First-principles data

Al2BiScO6 (P-3m1, trigonal)
functional: DFT (PBE)
electron effective mass m*: 0.45 m0

AlB5N6 (P-62m, hexagonal), -1.5% uniaxial deformation along [1-100]
functional: rev-vdW-DF2
remark: doubtful
electron effective mass m*: 1.01 m0

calcium sulfate (CaSO4) (F-43m, cubic), +2% uniaxial deformation along [111]
functional: DFT (PBE)
electron effective mass m*: 0.70 m0

Mo2Se3Te (P3m1, trigonal), ε_biax = -1.2% in the (0001) plane
functional: DFT (PBE)
electron effective mass m*: 0.48 m0

SnZnO2 (P4mm, tetragonal)
functional: DFT-LDA
remark: doubtful
electron effective mass m*: 0.86 m0

W3MoSe12 (P4)
functional: r2SCAN meta-GGA
electron effective mass m*: 0.84 m0

FeCsS2 (Immm, orthorhombic), +1.5% uniaxial deformation along [010]
functional: r2SCAN+rVV10
remark: doubtful
electron effective mass m*: 4.65 m0

V4SrCs2O12 (P4/mmm, tetragonal), +1.5% uniaxial deformation along [001]
functional: r2SCAN meta-GGA
electron effective mass m*: 2.41 m0